Relaxed structures from a DFT study of these cases:
- an O vacancy with added H near the interface of amorphous HfO2 on amorphous Al2O3
- an O vacancy near the interface of amorphous HfO2 on amorphous Al2O3

They can include metastable forms and reference structures, such as a clean host or a free molecule. Learned potentials proposed many of the starting structures, and made any amorphous part.

A periodic cell (Al52HHf40O157, net moment 1 μB), relaxed in r2SCAN:
250
Lattice="11 0 0 0 11 0 0 0 23.3476" pbc="T T T"
Al 3.341 7.154 0.025
O 0.784 4.506 0.146
Hf 0.083 6.545 0.257
Hf 1.23 9.496 0.336
Hf 4.725 2.269 0.439
O 2.453 0.162 0.523
O 9.696 3.072 0.503
O 3.785 5.444 0.529
O 7.161 7.254 0.605
Hf 8.199 1.832 0.808
Hf 4.545 9.976 0.983
Hf 8.102 8.935 1.087
O 1.783 7.606 1.161
O 10.088 8.22 1.154
O 4.461 7.814 1.33
O 8.63 10.973 1.459
O 7.505 4.968 1.592
O 1.008 1.925 1.668
Hf 5.391 5.793 1.838
O 6.348 9.81 1.797
O 5.088 3.732 1.938
O 4.437 1.122 2.008
O 10.207 5.622 2.008
Hf 0.084 3.753 2.145
O 0.896 9.88 2.335
O 7.086 1.751 2.608
O 3.451 9.915 2.656
Hf 2.351 0.703 2.753
O 1.672 4.396 3.005
Hf 2.932 7.973 3.076
Hf 10.687 8.357 3.154
O 8.471 9.036 3.165
Hf 8.463 5.264 3.345
O 3.94 6.254 3.317
Hf 7.402 10.883 3.367
O 9.559 3.471 3.534
O 6.614 6.458 3.474
Hf 5.295 2.594 3.648
O 1.197 7.185 3.672
O 3.477 1.807 4.123
O 9.454 6.969 4.169
O 7.093 3.96 4.324
O 1.254 0.847 4.432
O 8.971 0.545 4.487
O 4.518 4.186 4.577
Hf 2.618 5.119 4.578
Hf 7.48 7.933 4.724
O 6.357 9.743 4.705
Hf 8.39 2.497 5.046
O 3.228 8.486 4.97
O 10.801 9.156 4.99
O 6.45 1.548 5.139
Hf 10.771 0.111 5.497
O 1.886 3.499 5.553
Hf 5.745 5.536 5.554
O 7.776 6.033 5.691
O 5.774 7.57 5.849
O 1.355 6.047 6.005
Hf 4.654 9.275 6.021
O 4.168 0.251 6.071
Hf 2.624 1.623 6.092
O 10.074 5.103 6.123
Hf 10.562 7.19 6.091
O 10.283 2.085 6.174
O 8.582 8.623 6.204
O 3.834 5.819 6.381
O 1.413 0.026 6.832
O 8.11 3.189 6.888
O 4.314 2.812 6.965
Hf 0.64 4.142 7.015
Hf 5.639 1.243 7.184
O 0.949 8.182 7.331
O 6.277 5.006 7.445
O 9.904 10.621 7.415
O 7.726 0.84 7.476
Hf 8.419 5.122 7.458
Hf 2.641 6.902 7.582
Hf 7.923 9.854 7.564
O 5.885 10.117 7.66
O 1.589 2.436 7.835
O 9.572 6.949 7.836
O 3.695 8.689 7.835
Hf 9.418 1.818 8.082
O 10.066 3.829 8.416
O 1.471 5.391 8.381
Hf 0.646 9.907 8.362
Hf 4.85 4.083 8.552
O 3.871 0.802 8.657
O 5.982 2.405 8.878
O 4.031 5.97 9.126
O 10.97 0.837 9.363
O 8.349 9.283 9.372
Hf 4.274 9.921 9.427
O 8.32 5.497 9.497
Hf 2.219 1.627 9.586
O 3.184 3.489 9.649
O 2.104 10.363 9.72
Hf 9.358 7.381 9.832
O 10.972 8.684 9.916
O 8.798 2.224 9.96
O 5.717 8.478 10.057
Hf 2.234 5.227 10.249
O 2.238 7.29 10.189
O 5.848 0.005 10.365
Hf 9.529 4.105 10.508
O 0.718 3.922 10.626
O 5.598 4.037 10.731
Hf 5.572 1.947 10.83
O 10.382 6.12 10.998
Hf 4.345 7.152 10.952
Hf 7.164 9.611 11.053
Hf 10.147 0.828 11.252
O 3.701 1.525 11.274
O 3.608 9.084 11.259
Hf 1.508 8.89 11.41
O 8.29 7.882 11.49
O 1.26 1.502 11.587
O 8.222 0.281 11.767
O 8.196 4.494 12.047
Al 6.451 4.803 12.026
O 10.084 2.664 12.082
O 6.029 6.52 12.057
O 10.941 10.154 12.099
Al 0.768 3.187 12.204
Al 2.696 1.234 12.728
O 6.437 2.089 12.672
Al 10.508 6.481 12.721
O 0.897 7.553 12.867
Al 7.353 7.375 12.974
O 6.752 9.134 13.006
O 0.133 4.817 13.11
O 2.09 10.478 13.213
Al 8.107 1.349 13.305
O 2.125 3.049 13.355
Al 2.812 6.565 13.542
O 8.898 6.452 13.612
O 4.158 0.715 13.727
O 9.79 0.724 13.727
O 6.517 4.587 13.83
Al 8.281 4.564 13.944
Al 0.305 10.666 13.858
H 10.783 4.476 13.981
O 3.448 8.212 14.097
Al 5.6 1.575 14.18
O 8.652 2.845 14.283
Al 3.52 10.025 14.28
O 6.995 0.506 14.521
O 4.357 5.875 14.534
Al 6.804 9.74 14.675
Al 1.688 4.01 14.825
O 6.675 7.327 14.766
O 0.883 1.216 14.884
Al 10.213 2.085 14.916
O 1.948 5.772 15.032
Al 4.843 7.561 15.054
Al 5.385 4.626 15.15
O 10.817 9.646 15.221
O 10.91 3.806 15.322
O 5.151 9.524 15.314
O 5.239 2.824 15.396
O 8.22 9.18 15.587
O 8.437 5.173 15.771
Al 8.205 7.292 15.819
O 3.005 10.727 15.823
O 2.517 3.103 16.047
Al 2.181 1.261 16.092
O 9.988 7.066 16.185
O 9.673 1.212 16.346
Al 9.332 10.401 16.337
Al 10.256 5.205 16.446
Al 0.067 8.444 16.493
O 4.283 7.35 16.727
Al 2.314 6.25 16.789
O 5.869 4.895 16.891
Al 4.349 10.268 17.003
O 1.629 7.901 17.143
Al 5.519 2.382 17.151
O 5.27 0.718 17.291
Al 7.652 4.65 17.321
O 0.755 5.484 17.338
O 7.258 2.837 17.362
O 7.391 7.15 17.46
Al 8.52 1.64 17.572
O 10.351 9.68 17.632
O 8.017 10.964 17.589
O 2.47 1.5 17.794
Al 2.59 3.335 17.838
Al 5.645 7.605 17.811
O 9.608 4.359 17.914
O 3.215 5.145 17.884
O 5.564 9.325 18.028
O 2.992 10.037 18.236
O 4.433 3.141 18.429
Al 4.925 4.968 18.463
Al 2.138 8.621 18.684
Al 6.915 10.222 18.705
O 1.187 3.523 18.952
Al 0.187 5.037 19.027
O 9.157 2.041 19.134
O 7.646 5.112 19.061
O 5.353 6.571 19.178
Al 8.049 6.955 19.25
Al 10.713 10.351 19.239
Al 2.709 0.469 19.289
O 9.774 6.838 19.482
O 7.71 8.841 19.501
O 0.878 0.599 19.597
Al 8.844 3.829 19.582
O 0.697 8.958 19.667
O 1.158 6.236 19.957
O 3.089 7.902 19.951
O 6.736 0.42 20.08
Al 1.022 2.285 20.206
O 2.778 1.983 20.297
O 5.386 4.426 20.276
Al 4.011 3.196 20.41
O 9.467 10.769 20.389
Al 8.293 1.272 20.533
O 10.291 4.222 20.537
Al 0.034 7.528 20.457
O 3.813 10.635 20.561
Al 2.725 6.299 20.787
O 7.866 3.037 20.861
Al 5.763 6.085 20.987
O 7.312 6.962 20.988
O 3.017 4.522 21.126
Al 4.021 8.873 21.143
Al 7.299 8.698 21.212
Al 5.328 0.292 21.259
O 5.109 2.228 21.423
O 5.712 9.361 21.516
Al 6.418 3.485 21.654
O 4.365 6.96 21.721
O 0.506 2.413 21.912
Al 9.572 10.626 22.138
O 0.092 8.069 22.163
O 8.504 1.008 22.307
Al 10.406 3.873 22.349
O 6.428 5.096 22.418
O 1.974 6.344 22.428
O 8.428 9.3 22.436
O 9.478 5.536 22.717
O 3.16 8.961 22.779
Al 2.537 4.558 22.906
O 0.114 10.948 22.877
O 5.218 0.374 23.038
O 2.86 2.794 23.229
Al 1.379 1.548 23.28
O 6.652 2.72 23.302
Al 7.817 5.721 23.338

A periodic cell (Al52HHf40O157, charge +4, net moment 1 μB), relaxed in HSE06:
250
Lattice="11 0 0 0 11 0 0 0 23.3476" pbc="T T T"
Al 3.325 7.179 0.019
O 0.763 4.52 0.149
Hf 0.069 6.552 0.243
Hf 1.205 9.498 0.293
Hf 4.693 2.279 0.43
O 9.677 3.098 0.505
O 3.778 5.466 0.532
O 2.444 0.161 0.563
O 7.13 7.252 0.63
Hf 8.171 1.863 0.775
Hf 8.073 8.941 1.017
Hf 4.505 10.016 1.017
O 10.066 8.235 1.13
O 1.787 7.632 1.189
O 4.411 7.833 1.364
O 8.591 0 1.455
O 7.486 4.984 1.577
O 0.974 1.916 1.666
Hf 5.403 5.798 1.786
O 6.332 9.818 1.767
O 4.412 1.116 2.021
O 5.069 3.739 1.958
O 10.192 5.622 2.007
Hf 0.045 3.735 2.099
O 0.892 9.921 2.311
O 7.087 1.78 2.644
Hf 2.316 0.688 2.737
O 3.469 9.896 2.804
O 1.687 4.365 2.926
Hf 2.926 7.954 3.062
Hf 10.68 8.429 3.1
O 8.471 9.053 3.12
Hf 8.486 5.294 3.297
Hf 7.429 10.892 3.278
O 3.973 6.271 3.381
O 9.544 3.499 3.532
O 6.624 6.487 3.465
Hf 5.283 2.58 3.641
O 1.183 7.264 3.65
O 3.45 1.805 4.13
O 9.465 7.021 4.14
O 7.084 4.009 4.322
O 1.232 0.847 4.443
O 8.936 0.57 4.497
Hf 2.609 5.015 4.464
O 4.51 4.176 4.571
Hf 7.508 7.981 4.684
O 6.342 9.779 4.651
Hf 8.375 2.527 5.029
O 10.768 9.194 4.963
O 6.432 1.627 5.243
O 3.21 8.254 5.247
Hf 5.805 5.584 5.375
Hf 10.726 0.135 5.478
O 1.815 3.527 5.579
O 7.843 6.081 5.633
O 5.791 7.595 5.819
O 1.357 6.076 5.864
Hf 2.576 1.639 6.034
Hf 10.487 7.253 6.034
Hf 4.76 9.361 5.976
O 4.148 0.272 6.187
O 10.259 2.067 6.175
O 10.13 5.153 6.18
O 8.57 8.682 6.204
O 3.918 5.639 6.547
O 4.266 2.761 6.834
O 1.409 0.063 6.857
O 8.175 3.213 6.905
Hf 2.652 7.211 7.004
Hf 0.714 4.275 7.094
Hf 5.656 1.313 7.237
O 6.348 5.037 7.288
O 0.895 8.277 7.258
Hf 8.436 5.171 7.415
O 9.915 10.675 7.446
Hf 7.971 9.883 7.622
O 5.911 10.11 7.647
O 7.706 0.872 7.677
O 9.584 7.007 7.838
O 3.714 8.751 7.842
O 1.63 2.519 7.869
Hf 9.451 1.883 8.071
Hf 4.697 4.273 8.064
O 1.713 5.643 8.365
Hf 0.666 10.003 8.359
O 10.109 3.898 8.478
O 4.119 0.928 8.891
O 5.958 2.778 8.884
O 0.001 0.9 9.421
O 4.254 5.98 9.412
O 8.475 9.272 9.411
Hf 4.311 9.946 9.41
O 3.471 3.497 9.527
O 8.257 5.617 9.463
Hf 2.12 1.754 9.698
O 2.13 10.51 9.738
Hf 9.448 7.352 9.834
O 0.227 8.536 9.94
O 8.835 2.224 10.011
Hf 2.446 5.107 10.12
O 5.824 8.554 10.092
O 5.83 0.006 10.544
O 1.228 3.622 10.516
Hf 9.263 4.148 10.515
Hf 5.318 1.953 10.632
Hf 4.705 7.155 10.933
O 3.41 8.737 10.928
O 10.428 5.917 10.966
Hf 7.321 9.698 11.108
Hf 10.13 1.081 11.33
O 3.512 1.558 11.307
O 8.416 7.875 11.501
Hf 1.397 9.155 11.484
O 4.897 3.982 11.617
O 8.249 0.353 11.798
O 1.14 1.49 11.794
O 3.025 6.17 11.803
O 10.204 3.056 12.032
O 7.924 4.356 11.977
O 10.847 10.234 12.086
Al 0.931 3.34 12.231
H 4.135 3.838 12.197
O 6.133 6.446 12.168
Al 6.297 4.677 12.384
O 6.338 2.074 12.62
Al 10.655 6.265 12.687
Al 2.628 1.269 12.837
O 0.904 7.582 12.784
Al 7.519 7.33 12.974
O 6.87 9.084 12.979
O 0.841 4.998 13.1
O 2.062 10.401 13.21
Al 8.005 1.397 13.314
O 2.322 3.054 13.353
Al 2.393 6.707 13.41
O 9.026 6.219 13.495
O 9.828 0.921 13.603
O 4.121 0.654 13.684
O 3.481 8.108 13.873
Al 0.254 10.766 13.865
Al 5.546 1.53 14.133
O 6.541 4.574 14.101
Al 8.335 4.575 14.099
O 8.589 2.852 14.277
Al 3.539 9.99 14.28
O 4.414 5.685 14.449
O 6.952 0.478 14.491
Al 6.802 9.708 14.642
Al 1.606 4.126 14.712
O 6.742 7.291 14.724
O 0.923 1.255 14.815
Al 10.211 2.195 14.888
Al 4.863 7.54 14.945
O 2.268 5.849 15.028
O 5.121 9.425 15.145
O 10.856 3.893 15.246
O 10.765 9.706 15.186
Al 5.358 4.441 15.356
O 5.197 2.664 15.5
O 8.18 9.199 15.624
O 8.448 5.224 15.837
O 3.06 10.779 15.812
Al 8.183 7.346 15.922
O 2.425 3.195 16
Al 2.197 1.345 16.055
O 9.982 7.126 16.15
O 9.666 1.251 16.284
Al 10.27 5.246 16.426
Al 9.29 10.443 16.363
Al 0.056 8.508 16.487
O 4.262 7.235 16.591
Al 2.417 6.327 16.832
O 5.859 4.887 16.972
O 1.634 7.962 17.136
Al 4.239 10.332 17.12
O 0.81 5.536 17.248
Al 5.556 2.303 17.283
O 7.273 2.868 17.37
Al 7.658 4.702 17.381
O 5.375 0.622 17.544
O 7.33 7.128 17.473
O 8.01 0.03 17.582
Al 8.56 1.692 17.564
O 10.351 9.733 17.614
O 2.559 1.54 17.746
Al 2.59 3.381 17.799
Al 5.574 7.556 17.77
O 9.65 4.453 17.944
O 3.237 5.152 17.911
O 5.456 9.268 17.91
O 2.885 10.09 18.263
O 4.445 3.136 18.458
Al 4.924 4.946 18.54
Al 6.732 10.35 18.589
Al 2.059 8.663 18.725
O 1.19 3.55 18.898
Al 0.218 5.054 18.968
O 9.152 2.099 19.136
O 7.645 5.146 19.105
O 5.3 6.583 19.175
Al 10.675 10.412 19.227
Al 2.648 0.536 19.307
Al 7.98 7.034 19.271
O 7.546 8.928 19.412
O 0.824 0.688 19.532
O 9.691 6.969 19.511
Al 8.856 3.879 19.616
O 0.641 9.024 19.697
O 1.115 6.296 19.921
O 3.046 7.945 19.959
O 6.686 0.469 20.083
Al 0.958 2.361 20.195
O 2.716 2.031 20.306
O 5.35 4.455 20.312
Al 3.959 3.222 20.446
O 9.428 10.81 20.372
Al 8.255 1.303 20.514
O 10.338 4.228 20.531
Al 10.982 7.577 20.462
O 3.767 10.681 20.556
Al 2.68 6.337 20.788
O 7.86 3.075 20.879
Al 5.731 6.137 21
O 7.249 7.06 20.985
O 2.97 4.562 21.13
Al 7.239 8.811 21.133
Al 3.979 8.92 21.147
Al 5.286 0.322 21.266
O 5.064 2.268 21.461
O 5.656 9.419 21.529
Al 6.396 3.52 21.652
O 4.321 6.997 21.726
O 0.481 2.426 21.921
Al 9.558 10.666 22.112
O 0.107 8.096 22.178
O 8.487 1.041 22.301
Al 10.402 3.884 22.339
O 6.415 5.138 22.417
O 1.944 6.364 22.443
O 8.394 9.341 22.393
O 9.472 5.556 22.709
O 3.135 8.992 22.796
Al 2.516 4.579 22.907
O 0.107 10.968 22.857
O 5.169 0.394 23.053
O 2.831 2.812 23.238
Al 1.358 1.556 23.272
O 6.618 2.753 23.31
Al 7.811 5.744 23.319

A periodic cell (Al52HHf40O157, charge +3), relaxed in HSE06:
250
Lattice="11 0 0 0 11 0 0 0 23.3476" pbc="T T T"
Al 3.294 7.165 0.038
O 0.728 4.513 0.137
Hf 0.032 6.55 0.232
Hf 1.175 9.489 0.315
Hf 4.66 2.262 0.439
O 9.648 3.082 0.496
O 3.748 5.447 0.53
O 2.41 0.149 0.576
O 7.112 7.262 0.617
Hf 8.153 1.834 0.778
Hf 8.05 8.947 1.025
Hf 4.472 9.99 1.045
O 10.041 8.233 1.114
O 1.749 7.617 1.194
O 4.386 7.819 1.376
O 8.573 10.982 1.47
O 7.443 4.977 1.576
O 0.938 1.901 1.672
Hf 5.344 5.775 1.826
O 6.306 9.819 1.773
O 4.388 1.088 2.028
O 5.038 3.712 1.956
O 10.159 5.61 1.997
Hf 0.024 3.733 2.095
O 0.838 9.908 2.317
O 7.06 1.753 2.622
Hf 2.301 0.688 2.748
O 3.417 9.873 2.815
O 1.659 4.349 2.932
Hf 2.86 7.927 3.104
Hf 10.614 8.419 3.106
O 8.427 9.02 3.125
Hf 8.447 5.259 3.294
O 3.881 6.226 3.324
Hf 7.393 10.873 3.317
O 9.53 3.474 3.523
O 6.581 6.421 3.506
Hf 5.281 2.559 3.643
O 1.103 7.262 3.665
O 3.425 1.846 4.112
O 9.409 6.979 4.142
O 7.089 3.964 4.346
O 8.948 0.535 4.474
O 1.255 0.791 4.465
Hf 2.627 4.939 4.474
O 4.548 4.18 4.565
O 6.315 9.704 4.647
Hf 7.468 7.919 4.696
Hf 8.382 2.49 5.031
O 10.732 9.161 4.972
O 6.447 1.548 5.181
O 3.19 8.159 5.247
Hf 10.728 0.095 5.484
Hf 5.823 5.504 5.524
O 1.803 3.452 5.554
O 7.825 6.03 5.711
O 5.762 7.523 5.845
O 1.401 6.007 5.858
O 4.16 0.217 6.042
Hf 10.486 7.215 6.04
Hf 4.709 9.289 5.968
Hf 2.597 1.595 6.058
O 10.255 2.03 6.161
O 10.133 5.136 6.183
O 8.549 8.631 6.195
O 3.932 5.527 6.622
O 1.423 0.007 6.866
O 4.281 2.748 6.853
O 8.164 3.18 6.901
Hf 0.717 4.224 7.062
Hf 2.672 7.074 7.098
Hf 5.629 1.225 7.195
O 0.905 8.203 7.25
O 9.921 10.604 7.418
O 6.361 5.013 7.466
Hf 8.471 5.123 7.487
O 7.714 0.813 7.597
Hf 7.968 9.826 7.614
O 5.896 10.053 7.616
O 1.615 2.469 7.843
O 9.57 6.997 7.849
O 3.701 8.701 7.82
Hf 9.438 1.826 8.05
Hf 4.724 4.171 8.252
O 10.126 3.838 8.419
O 1.579 5.63 8.37
Hf 0.685 9.922 8.35
O 3.913 0.763 8.641
O 5.899 2.539 8.808
O 4.044 6.021 9.315
O 0.014 0.795 9.358
O 8.523 9.269 9.406
Hf 4.329 9.889 9.386
Hf 2.222 1.623 9.59
O 3.255 3.531 9.579
O 8.441 5.517 9.552
O 2.15 10.394 9.772
Hf 9.505 7.323 9.87
O 8.909 2.211 9.991
O 0.294 8.488 9.967
O 5.849 8.476 10.057
Hf 2.264 5.13 10.171
O 5.882 10.991 10.392
O 0.874 3.741 10.525
Hf 9.603 4.08 10.531
Hf 5.571 2.035 10.759
O 5.549 4.074 10.923
Hf 4.744 7.021 10.883
O 3.481 8.642 10.927
O 10.597 6.005 11
Hf 7.307 9.664 11.062
O 3.709 1.573 11.198
Hf 10.196 0.927 11.252
O 8.48 7.908 11.498
Hf 1.506 9.06 11.495
O 1.297 1.447 11.584
O 8.302 0.305 11.772
O 3.078 6.091 11.842
O 10.208 2.734 12.123
O 8.295 4.426 12.074
Al 6.568 4.704 12.14
O 6.279 6.472 12.075
O 10.959 10.185 12.112
Al 0.912 3.185 12.229
O 6.479 2.082 12.632
Al 2.791 1.253 12.691
Al 10.767 6.244 12.755
O 1.044 7.529 12.889
Al 7.593 7.347 12.969
O 6.892 9.103 12.961
O 0.712 4.786 13.097
O 2.168 10.485 13.153
Al 8.12 1.333 13.322
O 2.228 2.869 13.401
O 4.27 0.651 13.595
O 9.121 6.325 13.566
Al 2.769 6.602 13.587
O 9.818 0.706 13.755
Al 0.372 10.759 13.849
O 6.617 4.573 13.915
O 3.563 8.219 13.886
Al 8.405 4.537 14.011
Al 5.638 1.576 14.137
H 0.502 8.51 14.204
O 8.633 2.796 14.29
Al 3.629 10.045 14.251
O 4.398 5.875 14.353
O 7.008 0.476 14.509
Al 6.842 9.699 14.624
Al 1.509 4.103 14.696
O 6.799 7.365 14.721
O 0.291 9.219 14.864
O 0.817 1.122 14.998
Al 10.184 2.104 14.961
Al 4.908 7.548 14.955
Al 5.362 4.609 15.126
O 1.983 5.854 15.053
O 5.183 9.489 15.233
O 10.808 3.811 15.332
O 5.202 2.781 15.39
O 8.277 9.239 15.601
O 8.424 5.224 15.81
O 3.107 10.85 15.751
Al 8.202 7.296 15.903
O 2.377 3.203 15.994
Al 2.203 1.363 16.056
O 9.965 7.105 16.213
O 9.527 1.24 16.362
Al 10.227 5.182 16.453
Al 0.07 8.433 16.507
Al 9.033 10.52 16.532
O 4.284 7.315 16.599
Al 2.288 6.266 16.803
O 5.811 4.934 16.857
Al 4.293 10.333 17.03
Al 5.472 2.385 17.174
O 1.623 7.917 17.165
Al 7.586 4.715 17.336
O 0.721 5.506 17.331
O 5.313 0.703 17.447
O 7.189 2.907 17.378
O 10.395 9.828 17.42
O 7.325 7.181 17.462
Al 8.464 1.766 17.63
O 7.913 0.08 17.743
O 2.523 1.56 17.748
Al 2.537 3.401 17.79
Al 5.566 7.604 17.77
O 3.177 5.181 17.896
O 9.569 4.402 17.952
O 5.449 9.317 17.981
O 2.906 10.087 18.192
O 4.397 3.181 18.41
Al 4.883 4.985 18.46
Al 2.09 8.666 18.698
Al 6.686 10.33 18.73
O 1.158 3.54 18.939
Al 0.162 5.035 19.02
O 7.579 5.163 19.07
O 9.115 2.114 19.175
O 5.278 6.598 19.156
Al 10.674 10.426 19.155
Al 2.672 0.523 19.258
Al 7.945 7.021 19.267
O 0.841 0.657 19.517
O 9.658 6.96 19.503
O 7.542 8.917 19.465
Al 8.787 3.903 19.619
O 0.587 8.997 19.57
O 1.076 6.278 19.957
O 2.997 7.951 19.985
O 6.646 0.479 20.145
Al 0.983 2.317 20.198
O 2.733 2.006 20.289
O 5.32 4.455 20.28
O 9.43 10.8 20.325
Al 3.944 3.236 20.415
Al 10.959 7.583 20.435
Al 8.231 1.311 20.539
O 10.259 4.266 20.543
O 3.75 10.654 20.538
Al 2.643 6.33 20.801
O 7.814 3.082 20.89
Al 5.691 6.115 20.984
O 7.219 7.022 20.99
O 2.942 4.551 21.133
Al 7.213 8.763 21.182
Al 3.955 8.9 21.167
Al 5.234 0.32 21.291
O 5.019 2.274 21.47
O 5.633 9.401 21.538
Al 6.351 3.512 21.664
O 4.29 6.984 21.723
O 0.46 2.422 21.903
O 0.086 8.108 22.148
Al 9.563 10.635 22.069
O 8.501 1.017 22.294
Al 10.363 3.88 22.334
O 6.367 5.123 22.418
O 8.387 9.332 22.39
O 1.916 6.357 22.455
O 9.428 5.556 22.718
O 3.111 8.979 22.811
O 0.098 10.961 22.837
Al 2.485 4.564 22.909
O 5.114 0.374 23.062
O 2.794 2.796 23.249
Al 1.32 1.542 23.277
O 6.592 2.715 23.308
Al 7.762 5.74 23.321
